formula & space group & method & V/N [Å3/atom] \\
\hline
Hf$_2$MnSrS$_6$ & C2/m & r2SCAN meta-GGA & 24.9 \\
ScYSiS & Cmcm & r2SCAN meta-GGA & 19.6 \\